{"compound": "m-HfO2", "system": "vanadium atom occupying a Hf lattice site, charge +2, spin 1/2, about C1 symmetry, nucleus: O with 1 V at 1.73 Å and 2 Hf at 2.25 to 2.44 Å, 2.58 Å from the atom with the most spin", "method": "PBEsol on HSE06 geometries", "remark": "a lower, rearranged state exists", "¹⁷O hyperfine coupling (Axx + Ayy + Azz)/3 [MHz]": -3.23, "axial component of the ¹⁷O hyperfine tensor, (A∥ − A_iso)/2 [MHz]": -4.41, "nuclear quadrupole coupling constant of ¹⁷O [MHz]": -1.24, "Voronoi atomic spin population ρ [electrons]": 0.026}